| formula | functional | remark | thermochemical threshold energy at 0 K [eV] |
|---|---|---|---|
| ion-pair production in the gas phase (e + SiH(NCO) → SiH⁺ + NCO⁻ + e) | PBE0-D3(BJ)//ωB97X-D3(BJ) | not checked against measurements | 9.33 |